DFT results

## gadolinium scandate (001) surface (space group #62), thickness t = 10.9 Å
PBEsol results
electron affinity (EA): 2.73 eV